formula  system  functional  remark  result
an O vacancy near the interface of SiO2 on Si0.5Ge0.5(001) strained to Si  5.7 Å into the amorphous SiO2 from interface 1, total charge 0, reaction: Si-Si + HF → Si-F + H-Si  r2SCAN meta-GGA  one path at one site in one model; not checked against measurements  TS energy referenced to the separated reactants, neutral site and gas-phase HF 1.17 eV; E<sub>FS</sub> relative to neutral site + HF(g) -2.60 eV
a regular Si-O bond near the interface of amorphous SiO2 on β-Ga2O3(-201)  1.7 Å into the amorphous SiO2 from interface 1, total charge 0, reaction: Si-O + HF → Si-F + H-O  r²SCAN+rVV10  one path at one site in one model; the bonds that change differ from those named; an end point may not be fully relaxed; the top is that of the reactants' approach, before the bond breaks; not checked against measurements  TS energy referenced to the separated reactants, neutral site and gas-phase HF 0.54 eV
Si<sub>4</sub>O<sub>5</sub>N<sub>2</sub>/Si(001) interface with a nearby oxygen vacancy  4.7 Å into the amorphous Si4O5N2 from interface 1, total charge 0, reaction: among the atoms of Si-Si + HF, a step that breaks F-H and forms Si-H and Si-F  HSE06 hybrid DFT  one path at one site in one model; a more direct path may be much lower; not checked against measurements  TS energy referenced to the separated reactants, neutral site and gas-phase HF 0.44 eV